Simulation summary

Calculations on SnS in Pnma (-2.4% biaxial strain in the (010) plane, other dimensions held) with DFT-PBEsol yield an average nearest-neighbor distance of 2.606 Å, a shortest Sn–neighbor distance in the first coordination shell of 2.606 Å and a distance from Sn to its farthest first-shell neighbor of 2.675 Å.

With rigid-ion Morse (force field), we obtain for Ca3MnO4 in C2/m (+0.5% biaxial strain in the (010) plane) a volume per atom of 13.1 Å³/atom.